Calculated properties

Zr2VFe3 in R-3m, No. 166
functional: PET-OMat-S (machine-learned potential)
lowest q = 0 optical phonon frequency ν_opt (minus sign if imaginary): 131.2 cm^-1

CsLiS in P-6m2
functional: PBEsol+D3(BJ)
Hill shear modulus: 18.63 GPa
E_VRH: 46.41 GPa
stiffness matrix element C11: 56.31 GPa
stiffness matrix element C12: 20.79 GPa
stiffness matrix element C13: 14.78 GPa

YSc2AlN4 in Pmmm, No. 47
functional: PBE0
calculated band gap: 1.9 eV

Ag2AuAsSe4 in I-4
functional: DFT-r2SCAN
remark: without LO-TO splitting
maximum zone-center phonon frequency (no LO-TO splitting): 239 cm^-1

CaHgI2 in R-3m, No. 166
functional: AM05
remark: doubtful: it includes the strain energy of another functional's geometry
formation energy from the elements: -1.2 eV per atom

W3Ta in R-3m, No. 166
functional: SOGGA
volume: 16 Å³ per atom

C3BrN in P21/m, No. 11, at 3 GPa
functional: rVV10
lowest q = 0 optical phonon frequency ν_opt (minus sign if imaginary): 57.41 cm^-1

YCu2Al3 in P6/mmm, No. 191, +1.5% shear strain between [0001] and [11-20]
functional: DFT-r2SCAN
lowest q = 0 optical phonon frequency ν_opt (minus sign if imaginary): 125.7 cm^-1

BaOsAsO6 in P312, No. 149
functional: DFT-r2SCAN
remark: not the ground state
mass per unit volume: 6.347 g cm⁻³
average nearest-neighbor distance: 1.957 Å
cell length a: 5.098 Å
c-axis lattice parameter: 5.795 Å

Cs2SrSnTe4 in I-42m, No. 121
functional: HSE12s
lowest q = 0 optical phonon frequency ν_opt (minus sign if imaginary): 41.53 cm^-1

Ta4Nb4Ni3Pd in I4mm, No. 107
functional: DFT-r2SCAN
bulk modulus K: 202 GPa

Pd7Fe in Fm-3m, No. 225
functional: MACE-MPA-0 (machine-learned potential)
volume: 15 Å³ per atom

zinc-blende InP
functional: DFT-r2SCAN
calculated lowest direct bandgap: 1.038 eV
expt.: band gap = 1.34 eV (zincblende, 300 K, direct)

BaB2GeO6 in R-3, No. 148, +1.5% uniaxial strain along [0001], other dimensions held
functional: DFT-HSE06
calculated lowest direct bandgap: 6.429 eV

ScRuZn2 in I4/mmm, on the lattice of YRuZn2
functional: DFT-PBEsol
calculated band gap: 0.0 eV

In2GaAs2Sb in P3m1, No. 156, -1.6% uniaxial strain along [0001]
functional: DFT-r2SCAN
density of electronic states g(E) within roughly 0.2 eV on either side of the Fermi level: 0.047 states/eV per atom
ΔE vs. the undeformed cell: 2.250 meV per atom
uniaxial stress (tension positive): -1.558 GPa